Computed values

one-shot HSE06 on r2SCAN+rVV10 orbitals and geometries gives a free-standing rock-salt (Fm-3m) MgO(110) slab with 10 cation layers (2×2 cell, with 1 × (O replaced by 2 F) on each face per 50 Å² cell) (remark: not checked against measurements) a specific surface energy (mean of both faces, relative to the crystal and free HF and H2O at 0 K) of 1.25 J m-2, an energy relative to the bulk rock salt (Fm-3m) phase and free HF and H2O at 0 K of 193.3 meV per cation, an E(products) − E(reactants) per O replaced by 2 F when the clean slab reacts with HF and liberates H$_2$O of -3.593 eV and an ionisation potential shift relative to the clean slab (measured from the bulk valence band maximum, averaged over the two faces) of 0.96 eV.

r2SCAN+rVV10//rev-vdW-DF2 gives the (001) surface of ZrAl3 (I4/mmm) (outer planes as cut: Al2/Al/Zr/Al2 at depths of 0.0/2.2/2.3/4.3 Å, axes: 4.0 × 4.0 × 17.3 Å) (remark: not checked against measurements) a specific surface energy (at mid-range chemical potentials) of 1.68 J m-2.

r2SCAN+rVV10 predicts that a free-standing (100) film of 8 cation layers cut from tetragonal (P42/nmc) ZrO2 (indexed on a 3.6 × 3.6 × 5.2 Å cell, with 3 NH3 taken up on each face per 37 Å² cell) (remark: not checked against measurements) has a specific surface energy (mean of both faces, relative to the crystal and free NH3 at 0 K) of 0.39 J m-2, an E$_{rel}$ w.r.t. monoclinic P21/c bulk and NH$_3$(g) at 0 K of 173.9 meV per cation and a bulk energy difference ΔE, parent phase minus monoclinic (P21/c) phase of 60.9 meV per cation.

one-shot HSE06 on r2SCAN+rVV10 orbitals and geometries gives a free-standing (201) film of 8 cation layers cut from antipolar orthorhombic (Pbca) HfO2 (indexed on a 10.0 × 5.2 × 5.0 Å cell, bare) (remark: not checked against measurements) a specific surface energy (mean of both faces) of 1.60 J m-2, an E − E(bulk monoclinic P21/c) of 517.8 meV per cation and a bulk energy difference ΔE, parent phase minus monoclinic (P21/c) phase of 56.9 meV per cation.

PBEsol on r2SCAN+rVV10 geometries predicts that a freestanding (001)-oriented film of θ-phase Al$_2$O$_3$ (C2/m, 6 cation layers thick) (hkl for a 11.8 × 2.9 × 5.6 Å cell, 2×1 in-plane cell, +1 H$_2$O per face per 34 Å²) (remark: the same calculation in r2SCAN+rVV10 missed its lab check) has a specific surface energy (mean of both faces, relative to the crystal and free H2O at 0 K) of 0.69 J m-2 and an average adsorption energy E$_{ads}$ per H$_2$O molecule, referenced to the clean slab (negative if favourable) of -3.541 eV.

r2SCAN+rVV10 on rescaled PBEsol geometries predicts that the (132) surface of cubic iridium (Ir) (Fm-3m) (non-reconstructed, misoriented from the (111) plane) (remark: not checked against measurements) has a specific surface energy of 3.52 J m-2.

PBEsol predicts that the (5 4 -3) free surface of molybdenum disilicide (MoSi$_2$) (C11b structure, unreconstructed, vicinal to (110)) (remark: not checked against measurements) has a specific surface energy of 2.61 J m-2.

r2SCAN on r2SCAN+rVV10 geometries gives a free-standing (010) film of 3 cation layers cut from monoclinic (P21/c) Hf0.5Zr0.5O2 (Hf and Zr in alternate planes, bare) (remark: not checked against measurements; it may have no barrier to the lower form; only metastable) a specific surface energy (mean of both faces) of 2.14 J m-2, an E − E(bulk monoclinic P21/c) of 1183.7 meV per cation and a size of the vacuum-level shift from one face to the other of 0.37 eV.

r2SCAN+rVV10 predicts that an isolated TiO$_2$(100) slab of 8 cation layers cleaved from bulk anatase (I41/amd) (double-sided adsorption, 2 H$_2$O per side per (2×1) cell of 72 Å²) (remark: this method missed its lab check) has a specific surface energy (mean of both faces, relative to the crystal and free H2O at 0 K) of 0.51 J m-2 and an average adsorption energy E$_{ads}$ per H$_2$O molecule, referenced to the clean slab (negative if favourable) of -1.023 eV.

rev-vdW-DF2 gives the (10-12) surface of hexagonal tantalum disilicide (TaSi$_2$) (P6$_4$22) (outer planes as cut: TaSi/Ta/TaSi/Si at depths of 0.0/0.5/0.9/1.3 Å) (remark: not checked against measurements) a specific surface energy (at mid-range chemical potentials) of 3.07 J m-2, a specific surface energy (Si-poor limit) of 2.99 J m-2 and a specific surface energy (Si-rich limit) of 3.16 J m-2.

RPBE//rev-vdW-DF2 gives the (111) surface of tetragonal copper dialuminide (CuAl$_2$) (I4/mcm) (outer planes as cut: Al/Al2/Al/Cu2 at depths of 0.0/0.6/1.2/1.4 Å, axes: 6.0 × 6.0 × 4.9 Å) (remark: not checked against measurements) a specific surface energy (at mid-range chemical potentials) of 1.07 J m-2.

one-shot HSE06 on r2SCAN+rVV10 orbitals and geometries predicts that a (100)-oriented freestanding β-Ga$_2$O$_3$ (C2/m) film 6 cation layers thick (indexed on a 12.2 × 3.0 × 5.8 Å cell, 2×1 cell, with 1 × (3 O replaced by 2 N) on each face per 35 Å² cell) (remark: not checked against measurements) has a specific surface energy (mean of both faces, relative to the crystal and free NH3 and H2O at 0 K) of 2.42 J m-2, an energy relative to the bulk β (C2/m) phase and free NH3 and H2O at 0 K of 445.2 meV per cation, a reaction energy per 3 O replaced by 2 N in the bare film, consuming NH$_3$ and releasing H$_2$O (negative if favorable) of 4.155 eV and an ionisation potential shift relative to the clean slab (measured from the bulk valence band maximum, averaged over the two faces) of 0.75 eV.

r2SCAN on r2SCAN+rVV10 geometries predicts that a free-standing fluorite (Fm-3m) CeO$_2$(110) slab with 8 cation layers (O → NH substitution, 2 per 42 Å² on each side) (remark: not checked against measurements) has a specific surface energy (mean of both faces, relative to the crystal and free NH3 and H2O at 0 K) of 2.23 J m-2, an energy relative to the bulk cubic (fluorite, Fm-3m) phase and free NH3 and H2O at 0 K of 725.4 meV per cation and a total-energy change per substitution of NH for O on the bare film, with uptake of NH$_3$ and release of H$_2$O (negative when energetically favoured) of 1.319 eV.

r2SCAN+rVV10//rev-vdW-DF2 predicts that the (102) surface of tetragonal vanadium trialuminide (VAl$_3$) (I4/mmm) (axes: 3.8 × 3.8 × 8.3 Å) (remark: not checked against measurements) has a specific surface energy of 2.23 J m-2.

RPBE//rev-vdW-DF2 gives the (110) surface of cubic cobalt monosilicide (CoSi) (P2$_1$3) (outer planes as cut: Co/CoSi/Si/Si at depths of 0.0/0.7/1.2/1.6 Å) (remark: not checked against measurements) a specific surface energy of 2.27 J m-2.

RPBE//rev-vdW-DF2 predicts that the (001) surface of tetragonal titanium trialuminide (Al$_3$Ti) (I4/mmm) (outer planes as cut: Al2/AlTi/Al2/AlTi at depths of 0.0/2.2/4.3/6.5 Å, axes: 3.8 × 3.8 × 8.6 Å) (remark: not checked against measurements) has a specific surface energy (at mid-range chemical potentials) of 1.34 J m-2.